Simulation summary

rutile titania (space group P4_2/mnm), point defect Cr_Ti, charge 0, spin 1, about C2 symmetry, nucleus: Cr with 6 O at 1.76 to 2.08 Å, part of the defect and with the most spin / PBEsol on HSE06 geometries (remark: transition-metal guests' couplings missed their lab check; the orbital term is left out, and may be large) / Fermi contact hyperfine coupling of ⁵³Cr: 25.7 MHz / chromium-53 anisotropic hyperfine coupling T (A∥ = a_iso + 2T): -8.95 MHz